According to binary-encounter-Bethe (BEB) theory on G0W0 levels//ωB97X-D3(BJ), gaseous SnMe2(OH) (name: hydroxodimethyltin) (remark: this method missed its lab check) has a maximum total electron ionization cross section σ_max of 12.9 Å².
According to binary-encounter-Bethe (BEB) theory on G0W0 levels//ωB97X-D3(BJ), gaseous MoCl3(OMe) (name: trichloro(methoxo)molybdenum) (remark: not checked against measurements) has a maximum total electron ionization cross section σ_max of 19.9 Å² and an electron energy at the ionization cross section maximum of 73 eV.
According to binary-encounter-Bethe (BEB) theory on Hartree-Fock orbitals with an ωB97M-V threshold, gaseous TeO3 (name: tellurium trioxide) (remark: this method missed its lab check) has a maximum total electron ionization cross section σ_max of 7.19 Å².
At the binary-encounter-Bethe (BEB) theory on G0W0 levels//ωB97X-D3(BJ) level, gaseous CF3O (name: trifluoromethoxy radical) (remark: this method missed its lab check) shows a maximum total electron ionization cross section σ_max of 6.23 Å².
According to binary-encounter-Bethe (BEB) theory on Hartree-Fock orbitals with an ωB97M-V threshold, gaseous Sn(allyl) (name: (allyl)tin) (remark: this method missed its lab check) has a maximum total electron ionization cross section σ_max of 12.5 Å².
At the binary-encounter-Bethe (BEB) theory on G0W0 levels//ωB97X-D3(BJ) level, gaseous Si2Br6 (name: hexabromodisilane) (remark: this method missed its lab check) shows a maximum total electron ionization cross section σ_max of 31.0 Å².
According to binary-encounter-Bethe (BEB) theory on G0W0 levels//ωB97X-D3(BJ), gaseous RuHF3 (name: trifluorohydridoruthenium) (remark: not checked against measurements; a ground state's spin is unsure) has a maximum total electron ionization cross section σ_max of 9.04 Å² and an electron energy at the ionization cross section maximum of 104 eV.
According to binary-encounter-Bethe (BEB) theory on Hartree-Fock orbitals with an ωB97M-V threshold, gaseous Zn(OH)(acac) (name: (acetylacetonato)(hydroxo)zinc) (remark: this method missed its lab check) has a maximum total electron ionization cross section σ_max of 17.1 Å².
At the binary-encounter-Bethe (BEB) theory on Hartree-Fock orbitals with an ωB97M-V threshold level, gaseous Co(OAc)3 (name: tris(acetato)cobalt) (remark: not checked against measurements; its ionization threshold is unsure) shows a maximum total electron ionization cross section σ_max of 22.2 Å² and an electron energy at the ionization cross section maximum of 98 eV.
At the binary-encounter-Bethe (BEB) theory on G0W0 levels//ωB97X-D3(BJ) level, gaseous WH2F2 (name: difluorodihydridotungsten) (remark: not checked against measurements; a ground state's spin is unsure) shows a maximum total electron ionization cross section σ_max of 8.34 Å² and an electron energy at the ionization cross section maximum of 88 eV.
According to binary-encounter-Bethe (BEB) theory on G0W0 levels//ωB97X-D3(BJ), gaseous SiMe3(NCO) (name: (isocyanato)trimethylsilane) (remark: this method missed its lab check) has a maximum total electron ionization cross section σ_max of 17.1 Å².
At the binary-encounter-Bethe (BEB) theory on Hartree-Fock orbitals with an ωB97M-V threshold level, gaseous BFI (name: fluoroiodoboron) (remark: this method missed its lab check) shows a maximum total electron ionization cross section σ_max of 7.62 Å².